Simulation summary

HSE06 gives FrCuAu$_2$S$_2$ (#12) a computed bandgap of 2.1 eV.
r2SCAN+rVV10 predicts that C$_{24}$H$_{24}$MnN$_2$O$_8$ (#2) has an electron effective mass m* of 8.00 m₀.
r2SCAN+U gives FeAm$_2$SbO$_7$ (#74) a magnetic polarization J of 0.99 T.
r2SCAN shifted to the HSE06 gap predicts that Li$_4$GdBiO$_6$ (#5) has a principal refractive index at 589 nm (axis inclined 29° to c) of 1.98, a principal refractive index at 589 nm (12° from a) of 2.02 and a RI at 589 nm (along b) of 2.05.
r2SCAN predicts that Sc$_3$Pt$_3$Zn (#63) has an average Bader volume of Sc of 11.1 Å³, an average Bader volume of Pt of 27.0 Å³ and an average Bader volume of Zn of 14.6 Å³.
r2SCAN predicts that FeNi2PdPt (P21/m) has an average volume per atom of 13 Å3/atom.
r2SCAN+rVV10 gives BaAgAs (#109) an Ag–As nearest-neighbor distance of 2.63 Å and a Ba–As nearest-neighbor distance of 3.48 Å.
r2SCAN predicts that Hf2IrGa2 (P4/mnc) has a n(Ga 4p) per atom summed over filled states of 2.4 and a centre of gravity of the occupied Ga 4p states with respect to the Fermi energy of -3.33 eV.
r2SCAN+rVV10 predicts that SrIn$_{12}$Bi$_6$ (#148) has a (ρλ)_max (worst transport axis) of 22.2 ×10⁻¹⁶ Ω m².
r2SCAN gives Y$_2$Pd$_6$Sn (#164) a plasma energy of 4.05 eV, an rms Fermi velocity ⟨v_F²⟩^(1/2) of 5.36 ×10⁵ m/s, a ρ$_{0λ}$ product of 17.7 ×10⁻¹⁶ Ω m², a lowest Drude plasma frequency of 3.12 eV, a plasma frequency along the direction where it is highest of 5.47 eV and a product of resistivity and electron mean free path along the most favourable axis of 10.1 ×10⁻¹⁶ Ω m².
r2SCAN predicts that UPb2Li3S6 (C2/m) has an average volume per atom of 23 Å3/atom.
r2SCAN+rVV10 gives AgSn$_2$Se$_3$S (#166) an ε$_2$^inter(0.5 eV) of 1.0, an ε$_2$^inter(0.75 eV) of 0.08, an ε$_2$^inter(1 eV) of 0.00, an ε$_2$^inter(1.25 eV) of 0.03, an ε$_2$^inter(1.5 eV) of 1.9 and an ε$_2$^inter(2 eV) of 3.9.